DFT results

| compound | space group | case | theory | remark | result |
|---|---|---|---|---|---|
| Fe3Co3Pt2Ni2 intermetallic | Pm | - | WC | - | D(E) averaged from about 0.2 eV below to about 0.2 eV above EF 0.852 states/eV per atom; spin polarization near the Fermi level -59.17 %; max. atomic spin moment ms 2.875 μ_B |
| strontium copper oxide SrCu3O4 | P4/mmm | - | r2SCAN meta-GGA | - | D(E) averaged from about 0.2 eV below to about 0.2 eV above EF 0.257 states/eV per atom; max. atomic spin moment ms 0.560 μ_B |
| RuMo3CN | Imm2 | - | r2SCAN meta-GGA | doubtful: the average over energy may be far from the value at the Fermi level itself, and can even change the other way | D(E) averaged from about 0.2 eV below to about 0.2 eV above EF 0.641 states/eV per atom |
| FeNi2Pd2Cu3 intermetallic | P4mm | - | PBEsol+SOC | - | D(E) averaged from about 0.2 eV below to about 0.2 eV above EF 0.483 states/eV per atom; max. atomic spin moment ms 2.979 μ_B; magnitude of the largest atomic orbital magnetic moment 0.061 μ_B |
| Ce2NiRh5B2 | I4/mmm | - | optPBE-vdW | - | D(E) averaged from about 0.2 eV below to about 0.2 eV above EF 1.443 states/eV per atom; spin polarization near the Fermi level 79.88 %; max. atomic spin moment ms 0.474 μ_B |
| lanthanum iron aluminum oxide LaFeAl2O6 | P4/mmm | - | DFT (PBEsol) | not the ground state | D(E) averaged from about 0.2 eV below to about 0.2 eV above EF 0.135 states/eV per atom; spin polarization near the Fermi level -83.36 %; max. atomic spin moment ms 3.821 μ_B |
| LaCu2Ga | P63/mmc | - | DFT (PBEsol) | - | D(E) averaged from about 0.2 eV below to about 0.2 eV above EF 0.839 states/eV per atom |
| HfTa intermetallic | Pm-3m | -1.5% equibiaxial strain in (001) | r2SCAN meta-GGA | - | D(E) averaged from about 0.2 eV below to about 0.2 eV above EF 1.771 states/eV per atom; ⟨vF⟩ 4.360 10⁵ m/s; average of the two in-plane principal stresses (tension taken as positive) -0.225 GPa |
| Fe4PtPdNi2 | Cmmm | at 10 GPa | r2SCAN+rVV10 | - | D(E) averaged from about 0.2 eV below to about 0.2 eV above EF 0.573 states/eV per atom; spin polarization near the Fermi level -51.59 %; max. atomic spin moment ms 3.031 μ_B; local orbital moment on the most magnetic species 0.049 μ_B |
| niobium titanium molybdenum sulfide NbTiMoS6 | P3m1 | +2% equibiaxial strain in (0001) | r2SCAN+rVV10 | doubtful: the average over energy may be far from the value at the Fermi level itself, and can even change the other way | D(E) averaged from about 0.2 eV below to about 0.2 eV above EF 0.526 states/eV per atom |
| yttrium gallium titanium nitride Y2Ga2Ti2N | I4/mmm | - | DFT (PBEsol) | - | D(E) averaged from about 0.2 eV below to about 0.2 eV above EF 0.950 states/eV per atom |
| SrAgAl3Ga3 intermetallic | P4mm | - | DFT (PBEsol) | doubtful | D(E) averaged from about 0.2 eV below to about 0.2 eV above EF 0.246 states/eV per atom |
| Rh3CuAl4 | Pmmm | - | vdW-DF-cx | - | D(E) averaged from about 0.2 eV below to about 0.2 eV above EF 0.386 states/eV per atom |
| strontium iron iridium germanide Sr2FeIr4Ge3 | P-4m2 | [110] axis strained uniaxially by +1.5% | r2SCAN meta-GGA | - | D(E) averaged from about 0.2 eV below to about 0.2 eV above EF 0.491 states/eV per atom; spin polarization near the Fermi level -30.23 %; max. atomic spin moment ms 3.240 μ_B; ΔE vs. the undeformed cell 1.947 meV per atom; stress along the uniaxial loading direction (positive for tension) 2.216 GPa |
| Fe6Ga2Al intermetallic | C2/m | - | DFT-LDA | - | D(E) averaged from about 0.2 eV below to about 0.2 eV above EF 0.662 states/eV per atom; spin polarization near the Fermi level -37.90 %; max. atomic spin moment ms 2.337 μ_B |
| AuIn2SnBi intermetallic | P3m1 | -1.5% equibiaxial strain in (0001) | DFT (PBEsol) | - | D(E) averaged from about 0.2 eV below to about 0.2 eV above EF 0.513 states/eV per atom; ΔE vs. the undeformed cell 2.146 meV per atom; average of the two in-plane principal stresses (tension taken as positive) -0.767 GPa |